{"formula": "amorphous InGaZnO4 of low density (5.53 g/cm³)", "case": "In atom (with a share of the trapped electrons; neighbours O at 2.15, 2.15, 2.15 and 2.47 Å; nearest metal In at 2.75 Å; 2.03 Å from the defect) at an O vacancy (charge 0; the missing O was bonded to 2 In and 1 Ga; nearest metals In at 1.5 Å, In at 2.0 Å, Ga at 2.9 Å, Ga at 3.2 Å and In at 3.2 Å)", "xc": "DFT-r2SCAN", "remark": "not checked against measurements; a learned potential made the glass; with the core hole its sign may differ", "initial-state In 1s binding energy relative to the average for indium in the defect-free film [eV]": 0.33, "In 1s BE shift (initial state only, same atom, defective minus pristine) [eV]": 0.05}